Computed values

DD-RSH-CAM with spin-orbit coupling gives Nb(BO3)(TeO3) (P3) a calculated VBM–CBM gap of 5.00 eV.